DFT results

Within r2SCAN+rVV10, the etch step (*NH)SiF3 + H2O(g) → *NH2 + SiF3(OH)(g) (H2O breaking the last Si-N back bond) on SiO2(101) surface in the α-cristobalite phase with a silanol number of 4.9 OH/nm² (single silanols) (simulation cell of 1.63 nm²) is found to have a position of the slab's highest filled level prior to reaction, with the vacuum level set to zero of -7.82 eV, a slab conduction band minimum (CBM) including surface states, relative to vacuum, before reaction of -1.64 eV, a vacuum-referenced energy of the slab's highest occupied state after reaction and desorption of any volatile product of -6.65 eV and an E_LUMO of the reacted slab (E_vac = 0, any gas product removed) of -1.34 eV.